RbFe2Te3 (Cmcm) by r2SCAN+rVV10 => mean Rb Bader volume 30.0 Å^3, mean Fe Bader volume 14.3 Å^3, mean Te Bader volume 43.3 Å^3